Calculated properties

At the r2SCAN+rVV10 level, AlIn₃N₂PAs [Pm] (remark: doubtful: it includes the strain energy of another functional's geometry) shows a mixing energy relative to In₄N₂PAs and Al₄N₂PAs in the Pmm2 structure of 25.47 meV per atom.